| Compound | Symmetry | Theory | N adsorption energy (BEEF-vdW) [eV] | O adsorption energy (BEEF-vdW) [eV] | Nitrogen adsorption energy minus oxygen adsorption energy with the BEEF-vdW functional [eV] |
|---|---|---|---|---|---|
| Ru2Rh3(0001) surface | R-3m, No. 166 | BEEF-vdW, on RPBE's structures | -0.20 | 0.26 | -0.46 |